* Mo (110), bare, reaction Mo(NMe2)4 → C8H23MoN4* + H* (by C-H scission; Mo(NMe2)4 = tetrakis(dimethylamido)molybdenum) at a full inhibitor layer of acetylacetone (enol) (bound by Hacac → C5H7O2* + ½ H2; 3.3 per nm²), 1.54 nm² supercell, gas pressure 10 Pa: transition-state theory on rev-vdW-DF2//r2SCAN+rVV10 (remark: not checked against measurements; a product has no bond to the surface, and might desorb; an unconfirmed saddle; with estimated vibrations) common logarithm of the rate coefficient for the reverse process (per second) at 250 °C -0.9
* hydrogenated amorphous silicon carbonitride (SiCN:H) with 21% H (modelled as Si46N32C26H28), reaction Si-N + HF → Si-F + H-N of one molecule with one Si-N bond, at one 1.77 Å bond picked for a low transition state, with the attacked Si bonded to 1 H and 3 N, and the leaving N to 3 Si at angles of 113° and 116° to the bond: transition-state theory on r2SCAN+rVV10 (remark: not checked against measurements; the glass is a bond-switching model; this glass's gap and easiest reactions may be those of defects; may be several orders of magnitude too high; no tunnelling or back reaction) base-10 logarithm of the unimolecular rate constant in s⁻¹ for reaction of the pre-reactive complex at 25 °C 7.1, decadic logarithm of the rate in s⁻¹, normalised per bond, with the dissolved molecules in equilibrium with 1 bar of gas at 25 °C 7.1
* bare non-crystalline InGaZnO$_4$, surface Ga atom (bonded to 4 O, and to N of the adsorbate; 2.0 Å below the adsorbate-free surface's top heavy atom) beside intact adsorbed Hf(NMe2)4, coverage = 0.86/nm2: r2SCAN on r2SCAN+rVV10 geometries (remark: one small patch, and a learned potential made the glass; partly dissociated, with a bond stretched by over 18%) ground-state Bader charge of Ga 1.90 e, Bader charge of Ga with the core hole (hole charge included) 2.26 e
* gas-phase reaction e + SnHI$_3$ → SnHI$_2$ + I⁺ + 2e: ωB97M-V//ωB97X-D3(BJ) (remark: not checked against measurements) thermochemical threshold at 0 K 12.73 eV
* pair of neutral Be and Mo atoms in vacuum, lowest electronic state identified: scalar-relativistic r2SCAN energy of the next electron configuration found above the lowest at 0.4 Å separation 0.85 eV, energy of the next electron configuration found above the lowest at 0.45 Å separation 0.94 eV, energy of the next electron configuration found above the lowest at 0.5 Å separation 0.90 eV, energy of the next electron configuration found above the lowest at 0.6 Å separation 0.86 eV, energy of the next electron configuration found above the lowest at 0.7 Å separation 0.83 eV, energy of the next electron configuration found above the lowest at 0.8 Å separation 0.83 eV
* β-Si$_3$N$_4$(0001) (6.0 NH$_2$/nm², 6.0 NH/nm²), Hf atom (in HfI3; bonded to 3 I, and to 4 N of the surface) of the adsorbed product of the step N-H* + HfI4 → N-HfI3* + HI, coverage = 0.67/nm2: r2SCAN ΔSCF on r2SCAN+rVV10 geometries (remark: its lab check passed, but had no case like this; its calibration, in a metal, may not carry over; the product may have lower forms; less sure for a transition metal in a compound) Hf 4f7/2 XPS peak position on a binding-energy scale zeroed at the adsorbate-free surface's vacuum level and calibrated with one measured line 20.18 eV
* the aqueous equilibrium [Fe(C2H9N2)(OH)(H2O)4]³⁺ ⇌ [Fe(C2H8N2)(OH)(H2O)3]²⁺ + H2O + H⁺, ligand, in any protonation state: ethylenediamine: LC-ωPBE-D3(BJ)/SMD//B3LYP-D4 with no outer waters and a literature proton hydration energy (remark: the same calculation in ωB97M-V/SMD missed its lab check; the method's mean absolute error on like measurements is 4.1 log units) acidity constant pK_a at 25 °C -1.6
* OH-terminated α-cristobalite SiO$_2$(101) bearing 4.9 single Si–OH groups per square nanometer, C atom (in C6H15O3Si; bonded to 2 H, O and C; one of 3 alike) of the adsorbed product of the step O-H* + Si(OEt)4 → O-Si(OEt)3* + EtOH, coverage = 0.61/nm2: PBEsol ΔSCF on r2SCAN+rVV10 geometries (remark: not checked against measurements; the product may have lower forms) core-level C 1s binding-energy shift (relative to C bonded to 2 H, O and C in gaseous Si(OEt)4) 0.15 eV